{"formula": "CaInGeH", "sg": "P3m1", "xc": "r2SCAN", "volume per atom [Å3/atom]": 20.3}
{"formula": "LiIrSe₂", "sg": "R3̄m", "xc": "r2SCAN+D3(BJ)", "directionally averaged hole effective mass (harmonic mean) [m_e]": 0.974}
{"formula": "HfP2", "sg": "P6/mmm", "xc": "r2SCAN", "ΔEf [eV per atom]": -0.17}
{"formula": "LaSe₂", "sg": "Immm", "xc": "MACE-MPA-0 (machine-learned potential)", "volume per atom [Å3/atom]": 29.6}